Computed values

r2SCAN meta-GGA predicts that interstitial P at the Σ7 (321)[-111] symmetric tilt grain boundary in bcc W (GB coverage of one P atom per 0.38 nm², uniaxial strain along the GB normal at 0 K with no lateral strain, 60-site bicrystal supercell, shortest dimension 5.5 Å, 13 Å between GBs, zero strain at the solute-free bicrystal length, positive in tension) has a normal stress at 0% elongation of -10.4 GPa, a normal stress at 3% elongation of 3.2 GPa, a normal stress at 6% elongation of 14.5 GPa, a normal stress at 9% elongation of 23.5 GPa, a normal stress at 12% elongation of 29.3 GPa and a normal stress at 13.5% elongation of 30.5 GPa. r2SCAN meta-GGA gives the Σ11 (113)[1-10] symmetric tilt grain boundary in fcc Ir (loading along the GB normal at 0 K, no Poisson relaxation, 22-site bicrystal cell, narrowest dimension 2.7 Å, GB separation 13 Å, cutoff 450 eV, strain from clean bicrystal length L_0, σ > 0 in tension) (remark: not fully relaxed) a normal stress at 9% elongation of 19.8 GPa. DFT (PBEsol) predicts that Ge in place of Cu at a Σ5 symmetric tilt grain boundary in FCC Cu (boundary plane (210), tilt axis [001]) (GB coverage of one Ge atom per 0.14 nm², uniaxial strain along the GB normal at 0 K with no lateral strain, 30-site bicrystal supercell, shortest dimension 3.6 Å, 12 Å between GBs, zero strain at the solute-free bicrystal length, positive in tension) has a normal stress at 16.5% elongation of 16.5 GPa and a normal stress at 17.25% elongation of 16.8 GPa. RPBE gives a perfect crystal of CsCl-type IrAl (uniaxial extension normal to (111), 0 K, transverse dimensions held constant, no shearing, minimal periodic cell forbids slip, + = tension) a normal stress at 0% elongation of 0.1 GPa, a normal stress at 3% elongation of 9.8 GPa, a normal stress at 6% elongation of 16.8 GPa, a normal stress at 9% elongation of 21.6 GPa, a normal stress at 12% elongation of 25.1 GPa and a normal stress at 15% elongation of 27.5 GPa.